Computed values

ε-SnAg3(100) slab, 7.2 Å thick film | DFT (LDA) | theoretical energy band gap 0.00 eV; vs lab value: bulk SnAg3 (Pmmn): band gap = 0 eV (a metal, no gap)
BaAl2Po4 in I422 | DFT (PBEsol) | theoretical energy band gap 0.75 eV
Ni6PdCo3(010) slab in P21/m, No. 11, 3.5 Å thick film | DFT (PBEsol) | theoretical energy band gap 0.00 eV
Ni3Fe2Mn5(101) slab in P4/mmm, No. 123, 11.2 Å thick film | hybrid DFT (HSE06) | theoretical energy band gap 0.00 eV